the reaction H2O* + I* → HI* + OH* on Al-terminated D023-ZrAl3(110); harmonic transition-state theory on rev-vdW-DF2 (remark: this method missed its lab check on barriers); log10 of the forward rate constant in s⁻¹ (200 °C, per site at unit coverages) 5.6; log10 of the forward rate constant in s⁻¹ (300 °C, per site at unit coverages) 6.7; log10 of the forward rate constant in s⁻¹ (400 °C, per site at unit coverages) 7.5; log10 of the backward rate constant in s⁻¹ (300 °C, per site at unit coverages) 10.3